DFT results

Compound; Symmetry; Case; Method; Remark; Net magnetic moment [μB per atom]
CuMnAs; P4/nmm; -1% biaxial strain parallel to (001); DFT-r2SCAN; "not the ground state; doubtful: it relaxed to a cell whose proportions differ from the given one's by over 8%"; 1.46
CrCu3Te3Se; R3m; -; HISS; -; 0.13
Mn₂PtGe; P4/mmm; uniaxially strained by -3.6% along [100], zero transverse strain; DFT-HSE06; -; 2.13
Fe4Ga3; I4/mmm; on the lattice of Fe4Al3; DFT (LDA); -; 1.29
FeAs₂O; Pmc2₁; -; HSE06+D3(BJ); -; 0.00
ZrAl2Mn3; P4/mmm; -; DFT (LDA); doubtful: it relaxed to a cell whose proportions differ from the given one's by over 8%; 0.71
MnRuNiAl; F4̄3m; -; WC; -; 0.99
Fe₅Ru; Cmmm; -; v2-sregTM; -; 2.16
CrZrAs2; P-3m1; -; DFT-PBEsol; -; 0.00
MgMnSn; P4/nmm; -; DFT-r2SCAN; -; 1.31
Mn4FeNi3; Fmm2; -; PBEsol+SOC; -; 0.01
Ba₂Cu₂CoO₂Se₂; I4/mmm; -; DFT-HSE06; -; 0.29